Computed values

Task: estimate the PBE result for a delta-WN(11-20) slab (P-6m2, No. 187) (slab thickness = 14.3 Å).
Answer: mean NN distance 2.160 Å, film thickness measured between the outermost atomic centers 12.76 Å and minimum interatomic distance 2.105 Å

Task: estimate the PBEsol result for the (0001) surface of Li3Ag (P63/mmc) (4.6 Å film).
Answer: mean NN distance 2.629 Å, film thickness measured between the outermost atomic centers 2.380 Å and minimum interatomic distance 2.629 Å

Q: What does PBEsol give for a (001) film of Ir (about 10 Å thick, with Pt for the outermost Ir)?
A: The mean NN distance is 2.699 Å, the height difference Δz between the highest and lowest atoms is 7.621 Å and the dNN between a substituted site and the rest of the film is 2.709 Å.

Task: estimate the PBEsol result for the (100) surface of NaCuSe (P4/nmm) (10.1 Å film).
Answer: mean NN distance 2.553 Å, film thickness measured between the outermost atomic centers 8.340 Å and minimum interatomic distance 2.368 Å

Q: What does PBEsol give for a RuNi₃(100) slab (Pmmn, No. 59) (slab thickness = 6.2 Å)?
A: The mean NN distance is 2.455 Å, the film thickness measured between the outermost atomic centers is 4.049 Å and the minimum interatomic distance is 2.434 Å.

Task: estimate the PBEsol result for a TaPtAl₂(010) slab (Pmc2₁, No. 26) (slab thickness = 11.3 Å).
Answer: mean NN distance 2.645 Å, film thickness measured between the outermost atomic centers 9.705 Å and minimum interatomic distance 2.575 Å

Task: estimate the rVV10 result for an isolated sheet of 3R-MoS₂ (R3m, No. 160) (thickness of 4 layers).
Answer: mean NN distance 2.435 Å, height difference Δz between the highest and lowest atoms 21.66 Å and average interlayer spacing 6.170 Å

Q: What does PBEsol give for a CeNiAs(11-20) slab (P6₃/mmc, No. 194) (slab thickness = 4.0 Å)?
A: The mean NN distance is 2.462 Å, the film thickness measured between the outermost atomic centers is 2.497 Å and the minimum interatomic distance is 2.336 Å.

Q: What does PBEsol give for the (001) surface of rock-salt PbSe (Fm-3m) (18.3 Å film)?
A: The mean NN distance is 2.905 Å, the film thickness measured between the outermost atomic centers is 15.14 Å and the minimum interatomic distance is 2.861 Å.

Q: What does PBE give for a GeSi₂C₂Sn(11-20) slab (P3m1, No. 156) (slab thickness = 7.1 Å)?
A: The mean NN distance is 1.982 Å, the film thickness measured between the outermost atomic centers is 6.931 Å and the minimum interatomic distance is 1.793 Å.

Task: estimate the r2SCAN result for a monoclinic KO₃Cl(010) slab (P2₁/m, No. 11) (slab thickness = 16.8 Å).
Answer: mean NN distance 1.741 Å, film thickness measured between the outermost atomic centers 16.13 Å and minimum interatomic distance 1.477 Å

Task: estimate the PBEsol result for the (110) surface of wakefieldite (YVO₄) (slab thickness = 10.1 Å).
Answer: mean NN distance 1.801 Å, film thickness measured between the outermost atomic centers 9.490 Å and minimum interatomic distance 1.699 Å

Q: What does PBE+D3(BJ) give for an isolated sheet of 1T-TaSe₂ (thickness of 4 layers)?
A: The mean NN distance is 2.595 Å, the height difference Δz between the highest and lowest atoms is 21.79 Å and the average interlayer spacing is 6.144 Å.

Task: estimate the PBEsol result for a Zn₂PI(11-20) slab (P3m1, No. 156) (slab thickness = 8.1 Å).
Answer: mean NN distance 2.364 Å, film thickness measured between the outermost atomic centers 6.619 Å and minimum interatomic distance 2.226 Å

Task: estimate the PBE result for a TiMo₂(010) slab (Fmmm, No. 69) (slab thickness = 11.4 Å).
Answer: mean NN distance 2.690 Å, film thickness measured between the outermost atomic centers 9.172 Å and minimum interatomic distance 2.645 Å

Task: estimate the PBEsol result for a (11-20) surface slab of ZrWC₂ (film thickness ~9 Å, plane indexed on the ordered lattice, Mo replacing the outermost W atoms).
Answer: mean NN distance 2.136 Å, height difference Δz between the highest and lowest atoms 7.909 Å and dNN between a substituted site and the rest of the film 2.025 Å

Task: estimate the PBE result for a NaAlGe(100) slab (P4/nmm, No. 129) (slab thickness = 8.4 Å).
Answer: mean NN distance 2.757 Å, film thickness measured between the outermost atomic centers 6.341 Å and minimum interatomic distance 2.509 Å

Task: estimate the PBE+D3(BJ) result for a sheet of monoclinic InSe (C2/m) (4 layers).
Answer: mean NN distance 2.691 Å, height difference Δz between the highest and lowest atoms 16.52 Å and average interlayer spacing 4.426 Å

Task: estimate the r2SCAN result for a WMo₅(100) slab (C2/m, No. 12) (slab thickness = 15.4 Å).
Answer: mean NN distance 2.637 Å, film thickness measured between the outermost atomic centers 13.82 Å and minimum interatomic distance 2.506 Å

Task: estimate the PBE result for a Pb₅S₄Te(110) slab (C2/m, No. 12) (slab thickness = 8.2 Å).
Answer: mean NN distance 2.765 Å, film thickness measured between the outermost atomic centers 6.968 Å and minimum interatomic distance 2.653 Å

Task: estimate the PBEsol result for a HfTaC₂(110) slab (P4/mmm, No. 123) (slab thickness = 4.5 Å).
Answer: mean NN distance 2.191 Å, film thickness measured between the outermost atomic centers 2.290 Å and minimum interatomic distance 2.131 Å

Q: What does PBEsol give for a Zr₂NC(11-20) slab (R-3m, No. 166) (slab thickness = 9.8 Å)?
A: The mean NN distance is 2.217 Å, the film thickness measured between the outermost atomic centers is 8.109 Å and the minimum interatomic distance is 2.170 Å.

Task: estimate the PBE result for a LiBC₅(010) slab (Amm2, No. 38) (slab thickness = 11.5 Å).
Answer: mean NN distance 1.528 Å, film thickness measured between the outermost atomic centers 10.27 Å and minimum interatomic distance 1.252 Å

Task: estimate the PBEsol result for the (11-20) surface of CdHgS2 (R3m) (8.3 Å film).
Answer: mean NN distance 2.474 Å, film thickness measured between the outermost atomic centers 6.683 Å and minimum interatomic distance 2.462 Å

Task: estimate the PBE result for a PtPd₂Ni₃Si₃(010) slab (Amm2, No. 38) (slab thickness = 15.9 Å).
Answer: mean NN distance 2.361 Å, film thickness measured between the outermost atomic centers 14.58 Å and minimum interatomic distance 2.300 Å

Task: estimate the PBE result for the (11-20) surface of LaYO3 (P3m1) (7.6 Å film).
Answer: mean NN distance 2.224 Å, film thickness measured between the outermost atomic centers 5.989 Å and minimum interatomic distance 2.155 Å

Q: What does PBEsol give for a (110) surface slab of SnSe (about 11 Å thick, with tellurium in place of the outermost selenium)?
A: The mean NN distance is 2.920 Å, the height difference Δz between the highest and lowest atoms is 8.858 Å and the dNN between a substituted site and the rest of the film is 3.003 Å.

Task: estimate the PBEsol result for a Pt₂GeSi(100) slab (Pmn2₁, No. 31) (slab thickness = 7.3 Å).
Answer: mean NN distance 2.402 Å, film thickness measured between the outermost atomic centers 5.820 Å and minimum interatomic distance 2.340 Å

Task: estimate the r2SCAN result for a Mg₂PCl(11-20) slab (P-6m2, No. 187) (slab thickness = 9.0 Å).
Answer: mean NN distance 2.566 Å, film thickness measured between the outermost atomic centers 7.504 Å and minimum interatomic distance 2.533 Å

Task: estimate the PBEsol result for an isolated sheet of Hf₄Se₃S₅.
Answer: mean NN distance 2.560 Å, height difference Δz between the highest and lowest atoms 3.247 Å, cell parameter a 7.276 Å, b lattice parameter 12.60 Å, Se–neighbour distance averaged over the 3 closest atoms 2.658 Å and S–neighbour distance averaged over the 3 closest atoms 2.533 Å

Q: What does PBEsol give for a (001) surface slab of CuAuSn (film thickness ca. 13 Å, Miller indices {001} in the underlying tetragonal lattice, In substitution at the outermost Sn positions)?
A: The mean NN distance is 2.684 Å, the height difference Δz between the highest and lowest atoms is 10.28 Å and the dNN between a substituted site and the rest of the film is 2.816 Å.

Task: estimate the PBE result for a TiSi(010) slab (Cmmm, No. 65) (slab thickness = 8.4 Å).
Answer: mean NN distance 2.634 Å, film thickness measured between the outermost atomic centers 6.283 Å and minimum interatomic distance 2.633 Å